Task: estimate the RPBE on r2SCAN geometries result for scandium diffusion by exchange with a vacancy in TaN [P-6m2, no. 187] (substitutional on the Ta site, paired with a Ta vacancy, chemical potentials limited by the elemental phases or spontaneous vacancy formation, competing compounds neglected) (remark: the same calculation in r2SCAN missed its lab check; diffusion in real samples may be far faster).
Answer: Q with thermal equilibrium vacancies (Ta-rich limit) 6.17 eV and Q with thermal equilibrium vacancies (N-rich limit) 4.28 eV

Task: estimate the r2SCAN result for substitutional nitrogen on the carbon site in the vicinity of the polar-face 4H-SiC/SiO2 interface (in 4H-SiC, 3.9 Å from Si-face SiO2/4H-SiC(0001) interface 1, site coordinated by 4 Si) (remark: one site in one model; a charge may be bound only by the small cell; the same calculation in HSE06 missed its lab check).
Answer: effective U for charge state 0 -0.16 eV